Calculated properties

Calculations on YGa3N4 (R-3m) with PBEsol (remark: doubtful: it includes the strain energy of another functional's geometry) yield an enthalpy of formation of -0.68 eV per atom. With rev-vdW-DF2, we obtain for MoReS4 (P-6m2) an enthalpy of formation of -0.71 eV per atom. With SevenNet-l3i5 (machine-learned potential), we obtain for Pt3Ga2Sn2 (Cm) an enthalpy of formation of -0.51 eV per atom. Calculations on Sr2GaTaN4 (P4mm) with PET-OMat-S (machine-learned potential) yield an enthalpy of formation of -0.88 eV per atom. With LDA, we obtain for Si7C4Ge3 (R3m) an enthalpy of formation of 0.20 eV per atom. With MACE-MPA-0 (machine-learned potential), we obtain for Na7LiB4O10 (P1) an enthalpy of formation of -2.22 eV per atom. Calculations on PbBeS2 (P-6m2) with vdW-DF-C09 (remark: doubtful: it includes the strain energy of another functional's geometry) yield an enthalpy of formation of -0.55 eV per atom. With SevenNet-0 (machine-learned potential), we obtain for LuTaS4 (P-4m2) an enthalpy of formation of -1.19 eV per atom. Calculations on TaNb2V3N6 (Pm) with PET-OMat-S (machine-learned potential) yield an enthalpy of formation of -1.15 eV per atom. Calculations on RuTiS4 (Cmmm) with PET-OMat-S (machine-learned potential) yield an enthalpy of formation of -0.66 eV per atom. Calculations on NbNI (P-6m2) with MACE-MPA-0 (machine-learned potential) (remark: doubtful: it includes the strain energy of another functional's geometry) yield an enthalpy of formation of -0.18 eV per atom. Calculations on Hf2TiVO8 (P2/m) with LAK (remark: doubtful: it includes the strain energy of another functional's geometry) yield an enthalpy of formation of -3.46 eV per atom. With LDA, we obtain for NaTaSe3 (R3c) an enthalpy of formation of -0.73 eV per atom. With r2SCAN, we obtain for PbZn2Ge2 (I4/mmm) an enthalpy of formation of 0.15 eV per atom. Calculations on Zn2Ga2Te5 (P-3m1) with PBE+D3(BJ) yield an enthalpy of formation of -0.18 eV per atom. With PBE, we obtain for Ta4AlC3 MAX phase an enthalpy of formation of -0.63 eV per atom. With PBEsol, we obtain for Ba2ZrTiO6 (P4/mmm) (remark: doubtful: it includes the strain energy of another functional's geometry) an enthalpy of formation of -3.32 eV per atom. Calculations on ZrSeTe (P-6m2) with rev-vdW-DF2 yield an enthalpy of formation of -0.98 eV per atom. With optB88-vdW, we obtain for Ba3Ti2PbO9 (Cmmm) (remark: doubtful: it includes the strain energy of another functional's geometry) an enthalpy of formation of -2.93 eV per atom. With LDA, we obtain for Li2CuClBr2 (P3m1) (remark: doubtful: it includes the strain energy of another functional's geometry) an enthalpy of formation of -1.34 eV per atom. With SevenNet-0 (machine-learned potential), we obtain for ScIn2GaO6 (R3) an enthalpy of formation of -2.12 eV per atom. With SevenNet-l3i5 (machine-learned potential), we obtain for NbSiC2 (P3m1) an enthalpy of formation of 0.00 eV per atom. With PBEsol, we obtain for LaIrSi3 (I4mm) an enthalpy of formation of -0.92 eV per atom. As measured, NiSe (phase not stated) has a formation enthalpy of -74.9 kJ/mol (298 K). Calculations on hexagonal NiSe (P63/mmc) with SevenNet-l3i5 (machine-learned potential) (remark: doubtful: it includes the strain energy of another functional's geometry) yield an enthalpy of formation of -0.24 eV per atom. With rVV10, we obtain for GeBiSbS4 (R3m) an enthalpy of formation of -0.39 eV per atom. With PBE, we obtain for Hf4CrSi (P4/mcc) an enthalpy of formation of -0.27 eV per atom. Calculations on KInH2O2 (Amm2) with SevenNet-l3i5 (machine-learned potential) yield an enthalpy of formation of -1.02 eV per atom. Calculations on Al4PAs2Sb (Amm2) with vdW-DF2 yield an enthalpy of formation of -0.62 eV per atom. With SevenNet-0 (machine-learned potential), we obtain for GeSiN2O (Cm) an enthalpy of formation of -1.14 eV per atom. Calculations on Sr2YVO6 (Fm-3m) with TPSS (remark: doubtful: it includes the strain energy of another functional's geometry) yield an enthalpy of formation of -2.95 eV per atom. Calculations on LaMn4In8 (I4/mmm) with PBE (remark: doubtful: it includes the strain energy of another functional's geometry) yield an enthalpy of formation of 0.01 eV per atom. Calculations on B2AsSb (P-4m2) with PBEsol yield an enthalpy of formation of 0.23 eV per atom.